DFT results

According to DFT (r2SCAN), a neutral Ar interstitial defect in CaMnF6 [No. 149] (24 atoms/cell) has a net spin moment of the cell of 9 μB and a largest spin moment on one atom of 2.551 μB.
At the vdW-DF-cx level, a neutral Cd vacancy in Mg2CdZn5O8 [No. 156] (64 atoms/cell) (remark: doubtful: the moment doesn't fit the electron count, so bands are partly filled on this k-mesh) shows a net spin moment of the cell of 1.639 μB and a largest spin moment on one atom of 0.578 μB.
At the DFT-PBEsol level, Ba on the K site (next to 6 Cl) in K5AuCl4 [No. 12] (site fraction 1/25) (remark: doubtful) shows a net spin moment of the cell of 0.500 μB and a largest spin moment on one atom of 0.017 μB.
At the DFT-PBEsol level, Co on the Os site in Li4OsH6 [No. 167] (site fraction 1/4) (remark: doubtful) shows a net spin moment of the cell of 0.407 μB and a largest spin moment on one atom of 0.186 μB.
At the PBEsol+SOC level, Sb on the Zn site in ordered Mg0.5Zn0.5S [No. 115] (site fraction 1/8) shows a net spin moment of the cell of 0.944 μB, a largest spin moment on one atom of 0.211 μB and a largest orbital moment on one atom, in size of 0.005 μB.
At the DFT-PBEsol level, In on the Sn site in Hf2SnS3Se3 [No. 156] (site fraction 1/4) (remark: doubtful) shows a net spin moment of the cell of 0.000 μB and a largest spin moment on one atom of 0.000 μB.
At the HSE12 level, a neutral N vacancy (next to 3 Cr and 3 Nb) in Nb2MoCrN4 [No. 6] (32 atoms/cell) shows a net spin moment of the cell of 0.102 μB and a largest spin moment on one atom of 2.984 μB.
According to DFT (r2SCAN), a neutral O vacancy in HNiOF [R3m] (28-atom cell) has a net spin moment of the cell of 14 μB and a largest spin moment on one atom of 1.709 μB.
According to DFT (r2SCAN), Pt substituting for Cd in CdIn2O4 [I41/amd] (1 in 4) (remark: doubtful: the run may have ended in a false, metastable or unconverged electronic or spin state) has a net spin moment of the cell of 2.074 μB and a largest spin moment on one atom of 1.252 μB.
At the DFT (r2SCAN) level, Hf on the vanadium site in Cu3V2O8 [No. 2] (site fraction 1/4) (remark: doubtful: two programs disagree under PBEsol) shows a net spin moment of the cell of 5 μB.
At the DFT (r2SCAN) level, Au substituting for Mg in MgAl2O4 [Cmcm] (1 in 10) shows a net spin moment of the cell of 1 μB and a largest spin moment on one atom of 0.507 μB.
According to DFT (r2SCAN), N on the Se site (site 3 of 3) in a sheet of In8Te2Se3S3 (site fraction 1/6) has a net spin moment of the cell of 1 μB and a largest spin moment on one atom of 0.618 μB.